- Ru (0001), bare, reaction Hf(NMe2)4 → C8H23HfN4* + H* (by C-H scission; Hf(NMe2)4 = tetrakis(dimethylamido)hafnium) at a full inhibitor layer of p-toluidine (bound by toluidine → C7H8N* + ½ H2; 1.9 per nm²), less one molecule per cell,, in-plane cell area 1.57 nm²: optB88-vdW//r2SCAN+rVV10 (remark: not checked against measurements) apparent activation energy relative to the separated reactants -1.58 eV, energy barrier with respect to the adsorbed state 0.34 eV, ΔE‡ shift of the TS level by the inhibitor (inhibited − uninhibited, best site on each) 1.14 eV, reaction energy with the products still adsorbed, referenced to the separated reactants -2.32 eV